| formula | space group | case | functional | specific surface energy [J m-2] | expt. |
|---|---|---|---|---|---|
| alpha-Ti | P63/mmc | (10-11) surface | r2SCAN | 2.1 | Ti (P63/mmc): mean surface energy = 1.7 J/m² |
| TlSe-type InGaTe2 | I4/mcm | (110) surface, another cut | r²SCAN+rVV10 | 0.5 | - |
| Ba2Rh5B4 | Fmmm | (010) surface | r2SCAN | 0.9 | - |
| (100) La3PbO surface | #221 | - | r2SCAN | 0.8 | - |
| (001) CsZrRh5As2 surface | #123 | another cut | PBE | 0.5 | - |
| (001) Ta2Pd surface | #129 | - | r2SCAN | 1.8 | - |
| (001) Ba2Ru3ZnP4 surface | #132 | - | r²SCAN+rVV10 | 0.9 | - |
| (001) LaAgC surface | #12 | - | r²SCAN+rVV10 | 0.7 | - |
| LaZrAs | P4/nmm | (001) surface | PBE | 0.6 | - |
| (110) AcRhSi surface | #198 | - | r2SCAN | 1.2 | - |
| (0001) Laves phase Mg2Cu3Si surface | - | - | r2SCAN | 1.5 | - |
| (110) Ca3Pb surface | #221 | another cut | PBE | 0.8 | - |
| NaCu2Se2 | I4/mmm | (103) surface | PBE | 0.2 | - |
| (102) orthorhombic Ca2Si surface | #62 | - | r2SCAN | 0.8 | - |
| (001) La3Ru surface | #62 | - | PBE | 0.8 | - |
| ThPt2 | I4/mmm | (001) surface | r2SCAN | 1.1 | - |